{"compound": "hydroxylated hexagonal La2O3(0001), with 10.0 OH per nm²", "system": "band of the antisymmetric La-O stretch of O bonded to three La and Mo (mixed with the bend of OH bonded to three La; skeletal bend at Mo bonded to Cl and four O; one mode per cell) at the reacting site after the step O-H* + MoO2Cl2 → O-MoO2Cl* + HCl, 1.2 nm² cell", "method": "rev-vdW-DF2", "remark": "such values missed their lab check in r2SCAN+rVV10; one of several forms of this termination; the product may have lower forms; less sure, as it couples to atoms that were held", "harmonic vibrational frequency [1/cm]": 447}
{"compound": "monoclinic hafnium oxide", "space_group": "P21/c", "system": "Ba_Hf–Cu_i center, charge +1, spin 1, about C1 symmetry, nucleus: Cu with 4 O at 1.90 to 1.93 Å and 2 Hf at 2.55 to 2.56 Å, part of the defect and with the most spin", "method": "DD-PBE0 on HSE06 geometries", "net spin within the atom's Voronoi cell [electrons]": 0.620}
{"compound": "amorphous indium gallium zinc oxide with an atomic ratio of In:Ga:Zn = 3:1:1", "system": "O atom (bonded to 3 In and 1 Ga; 2.73 Å from the defect) (the higher in shift of 2 such) at an O vacancy (charge +2; the missing O was bonded to 4 In; nearest metals In at 2.2 Å, In at 2.6 Å, In at 2.7 Å, In at 3.1 Å and In at 3.6 Å)", "method": "r2SCAN meta-GGA", "remark": "not checked against measurements; a learned potential made the glass; without the cell's charged background, about 0.2 eV higher per unit of positive charge; with the core hole its sign may differ", "O 1s binding energy shift in the initial-state approximation, relative to the O mean in the pristine film [eV]": 0.88, "initial-state ΔBE(O 1s) vs. the same atom without the defect [eV]": 0.24}
{"compound": "Pt diffusion in the Rh bulk", "method": "RPBE", "remark": "the same calculation in r2SCAN missed its lab check", "migration energy of the Pt–vacancy pair on Rh sites [eV]": 1.76}
{"compound": "amorphous Ga-Zn oxide (Ga:Zn = 1:2)", "system": "O atom (bonded to 1 Ga and 3 Zn; 3.58 Å from the defect) at an O vacancy with one H 2.4 Å away (charge -1; as H on metal; the missing O was bonded to 1 Ga and 3 Zn; the metals nearest to the vacant site are Zn at 1.6 Å, Ga at 1.8 Å, Zn at 2.0 Å, Zn at 2.5 Å and Zn at 3.5 Å)", "method": "r2SCAN meta-GGA", "remark": "such values missed their lab check; a learned potential made the glass; metals trap two of the electrons, and in HSE06 such forms are almost never as stable as charge +1", "NQCC C_Q for ¹⁷O [MHz]": 2.89, "EFG tensor asymmetry": 0.40}
{"compound": "ZrN (zirconium nitride)", "space_group": "Fm-3m", "system": "mode I cleavage on (210), stepped cut, 4.59 × 10.25 Å cell", "method": "r²SCAN+rVV10 on r²SCAN geometries", "remark": "not checked against measurements; r2SCAN probably overstates the clean faces' magnetism", "Griffith work of fracture after relaxation (both fracture surfaces together, lowest-energy structure identified by r2SCAN) [J/m^2]": 4.85}
{"compound": "beta-gallium oxide", "space_group": "C2/m", "system": "Li_Ga–Zr_Ga center, charge 0, spin 1/2, on the Ga site with 4 O at a mean 1.84 Å and the Ga site with 6 O at a mean 2.00 Å, about C1 symmetry, nucleus: Ga with 6 O at 1.92 to 2.07 Å, 2.0 Å from the atom with the most spin", "method": "HSE06 hybrid DFT", "remark": "the isotropic part lacks core polarization", "Fermi contact term for ⁶⁹Ga [MHz]": -57.6, "anisotropic part (A∥ − a_iso)/2 of the ⁶⁹Ga hyperfine interaction [MHz]": -0.44}
{"compound": "alpha-alumina", "system": "La_Al–Zr_Al center, charge -1, spin 1, about C1 symmetry, nucleus: O with 2 Al at 1.73 to 1.82 Å, 1 Zr at 2.09 Å and 1 La at 2.40 Å, 2.09 Å from the atom with the most spin", "method": "HSE06 hybrid DFT", "smallest-magnitude principal value of the ¹⁷O hyperfine tensor [MHz]": 0.56, "oxygen-17 hyperfine interaction tensor eigenvalue with the middle absolute value [MHz]": 3.29, "¹⁷O principal hyperfine coupling constant (largest in magnitude) [MHz]": 6.26, "core correction A1c to the ¹⁷O Fermi-contact hyperfine coupling [MHz]": 0.76}